{"formula": "a-In-Zn-O (cation ratio In:Zn = 5:1)", "case": "O atom (bonded to 4 In at 2.15 to 2.34 Å), no defects, quench #2", "xc": "r2SCAN with semicore states", "remark": "such values missed their lab check; a learned potential made the glass", "quadrupole coupling C_Q of ¹⁷O [MHz]": 3.27}
{"formula": "a-In-Ga-O (cation ratio In:Ga = 1:2)", "case": "O atom (bonded to 1 In and 2 Ga; 3.78 Å from the defect) at interstitial H (charge -1; as a hydroxyl; nearest metals In at 2.6 Å, In at 2.8 Å, Ga at 2.9 Å, Ga at 3.0 Å and Ga at 3.4 Å)", "xc": "LAK on r2SCAN geometries", "remark": "such values missed their lab check; a learned potential made the glass; metals trap two of the electrons, and in HSE06 such forms are almost never as stable as charge +1", "quadrupole coupling C_Q of ¹⁷O [MHz]": 3.02}
{"formula": "a-Ga-Zn-O (cation ratio Ga:Zn = 5:1)", "case": "O atom (bonded to 2 Ga and 1 Zn; 3.67 Å from the defect) at an O vacancy (charge +2; the missing O was bonded to 4 Ga; nearest metals Ga at 1.9 Å, Ga at 2.1 Å, Ga at 2.2 Å, Ga at 2.4 Å and Ga at 3.6 Å)", "xc": "HSE06 on r2SCAN geometries", "remark": "such values missed their lab check; a learned potential made the glass", "quadrupole coupling C_Q of ¹⁷O [MHz]": 5.73}
{"formula": "amorphous InGaZnO4", "case": "O atom (bonded to 1 In and 2 Zn; to 1 In and 3 Zn without the defect; 1.88 Å from the defect) at interstitial H (charge +1; as a hydroxyl; nearest metals Zn at 2.4 Å, Zn at 2.5 Å, Zn at 2.6 Å, In at 2.7 Å and Zn at 2.9 Å)", "xc": "LAK on r2SCAN geometries", "remark": "such values missed their lab check; a learned potential made the glass; includes a lasting rearrangement of the glass", "quadrupole coupling C_Q of ¹⁷O [MHz]": 2.65}